Within DFT (r2SCAN), β-Ga$_{2}$O$_{3}$:I (C2/m) with [I] = 3.2×10²¹ cm⁻³ (5.56% of the O sites) (q = 0 dopants in a periodic supercell, 3 Ga first neighbours incl. 1 tetrahedral Ga, undoped-host r2SCAN lattice parameters, scalar-relativistic) (remark: not checked against measurements) is found to have a Fermi level relative to the conduction band minimum of 1.702 eV.